DFT results

Compound & System & Method & Remark & Vertical position with respect to the top non-H surface atom prior to adsorption [Å] \\
\hline
(101) surface of α-cristobalite SiO2 bearing 2.4 trimethylsiloxy and 2.4 OH groups per square nanometer & F atom (in C4F6; bonded to C; F-C 1.38 Å; one of 3 alike) of reacted hexafluorobutadiene (turned into C5H3F6 (with CH3 from the slab, on Si)), adsorption density 0.61 nm⁻² & r2SCAN+rVV10 & one of several forms of this termination; other products may be lower & -0.4 \\